Q: What does DFT-HSE06 give for Li on Mg's site in MgO [Fm-3m] (with the pure elements as reservoirs) (remark: not checked against measurements)?
A: The energy of defect formation with the Fermi level at the gap centre is 1.47 eV, the energetically most favorable charge state, Fermi level halfway between VBM and CBM is -1 e, the formation energy at the VBM for charge state 0 is 4.36 eV and the formation energy at the VBM for charge state -1 is 4.74 eV.

Task: estimate the r2SCAN with HSE06 band edges result for interstitial Cr (Cr_{i}) in alpha-silicon nitride (best-case growth conditions for incorporation, μ_Cr = 0 eV with the elemental standard state as zero) (remark: a lower state may be missing; not checked against measurements).
Answer: energy of defect formation with the Fermi level at the gap centre 2.73 eV

Task: estimate the DFT-HSE06 result for In-site Sr (Sr_{In}) in zincblende indium arsenide [F-43m] (chemical potentials referenced to the elemental phases) (remark: not checked against measurements).
Answer: energy of defect formation with the Fermi level at the gap centre 0.65 eV, energetically most favorable charge state, Fermi level halfway between VBM and CBM 0.00 e, formation energy at the VBM for charge state 0 0.65 eV and formation energy at the VBM for charge state -1 0.89 eV

Task: estimate the DFT-HSE06 result for As-site Se (Se_{As}) in cubic gallium arsenide (chemical potentials referenced to the elemental phases) (remark: not checked against measurements).
Answer: energy of defect formation with the Fermi level at the gap centre -0.17 eV, energetically most favorable charge state, Fermi level halfway between VBM and CBM 1 e and formation energy at the VBM for charge state +1 -0.85 eV

Q: What does r2SCAN with HSE06 band edges + a polaron self-interaction correction give for Si-site Be (Be_{Si}) in quartz (silica) [P3_221] (chemical potentials referenced to the elemental phases) (remark: not checked against measurements)?
A: The energy of defect formation with the Fermi level at the gap centre is 4.31 eV and the energetically most favorable charge state, Fermi level halfway between VBM and CBM is -1 e.

Q: What does r2SCAN with HSE06 band edges give for Li-site B (B_{Li}) in rhombohedral lithium niobate [R3c] (chemical potentials referenced to the elemental phases) (remark: not checked against measurements)?
A: The energy of defect formation with the Fermi level at the gap centre is -0.50 eV and the energetically most favorable charge state, Fermi level halfway between VBM and CBM is 2 e.

Task: estimate the r2SCAN+rVV10 with HSE06 band edges result for Sb-site Ga (Ga_{Sb}) in orthorhombic antimony selenide (4c site, 5 selenium neighbours, average distance 2.84 Å, chemical potentials fixed at the pure-element values) (remark: not checked against measurements).
Answer: energy of defect formation with the Fermi level at the gap centre -0.29 eV and energetically most favorable charge state, Fermi level halfway between VBM and CBM 0.00 e

Q: What does r2SCAN with HSE06 band edges give for Re on Ti's site in anatase TiO2 [I41/amd] (with the pure elements as reservoirs) (remark: not checked against measurements)?
A: The energy of defect formation with the Fermi level at the gap centre is 3.30 eV and the energetically most favorable charge state, Fermi level halfway between VBM and CBM is 3 e.

Task: estimate the rev-vdW-DF2 with HSE06 band edges result for Ti-site In (In_{Ti}) in tausonite (strontium titanate) (chemical potentials referenced to the elemental phases) (remark: not checked against measurements).
Answer: energy of defect formation with the Fermi level at the gap centre 6.30 eV and energetically most favorable charge state, Fermi level halfway between VBM and CBM -1 e

Q: What does DFT-HSE06 give for interstitial Cr in InAl7N8 [Cm] (an ordered alloy, with the pure elements as reservoirs) (remark: a lower state may be missing; a hybrid suits this metal reservoir poorly; not checked against measurements)?
A: The energy of defect formation with the Fermi level at the gap centre is 4.23 eV, the energetically most favorable charge state, Fermi level halfway between VBM and CBM is 2 e, the formation energy at the VBM for charge state +3 is -2.17 eV, the formation energy at the VBM for charge state +2 is -0.32 eV and the formation energy at the VBM for charge state +1 is 2.48 eV.

Task: estimate the r2SCAN+rVV10 with HSE06 band edges result for Sb on As's site in alpha-As2Te3 [C2/m] (on the 4i site with 3 Te neighbours at a mean 2.67 Å, with the pure elements as reservoirs) (remark: not checked against measurements).
Answer: energy of defect formation with the Fermi level at the gap centre -0.31 eV and energetically most favorable charge state, Fermi level halfway between VBM and CBM 0.00 e

Task: estimate the r2SCAN+rVV10 with HSE06 band edges result for interstitial Li in h-BN [P63/mmc] (with the pure elements as reservoirs) (remark: a lower state may be missing; not checked against measurements).
Answer: energy of defect formation with the Fermi level at the gap centre -0.07 eV and energetically most favorable charge state, Fermi level halfway between VBM and CBM 1 e

Task: estimate the r2SCAN with HSE06 band edges result for interstitial Co in zinc-blende GeSi [F-43m] (with the pure elements as reservoirs) (remark: a lower state may be missing; not checked against measurements).
Answer: energy of defect formation with the Fermi level at the gap centre 1.66 eV and energetically most favorable charge state, Fermi level halfway between VBM and CBM 1 e

Q: What does r2SCAN with HSE06 band edges give for P-site Sn (Sn_{P}) in cubic aluminum phosphide (chemical potentials referenced to the elemental phases) (remark: not checked against measurements)?
A: The energy of defect formation with the Fermi level at the gap centre is 3.55 eV and the energetically most favorable charge state, Fermi level halfway between VBM and CBM is 0.00 e.

Q: What does r2SCAN with HSE06 band edges give for interstitial Cl in diamond cubic Si [Fd-3m] (with the pure elements as reservoirs) (remark: a lower state may be missing; not checked against measurements)?
A: The energy of defect formation with the Fermi level at the gap centre is 2.08 eV and the energetically most favorable charge state, Fermi level halfway between VBM and CBM is 1 e.

Task: estimate the rev-vdW-DF2 with HSE06 band edges result for Si-site Zr (Zr_{Si}) in disilicon dinitride oxide (Si2ON2) [Cmc2_1] (chemical potentials referenced to the elemental phases) (remark: not converged with the cell's size; not checked against measurements).
Answer: energy of defect formation with the Fermi level at the gap centre 0.58 eV and energetically most favorable charge state, Fermi level halfway between VBM and CBM 0.00 e